Computed values

compound & case & method & shortest C-Mo distance [Å] & Bader charge of the C solute [e] & Voronoi volume of the C solute [Å³] \\
\hline
bcc Mo asymmetric Σ75 (3 -4 0)/(2 -11 10) GB, 52.2° misorientation, with interstitial C & site 11 of 140, sorted from most to least stable with an ML potential, 0.67 solute atoms nm⁻² & r²SCAN & 2.09 & -1.52 & 10.1 \\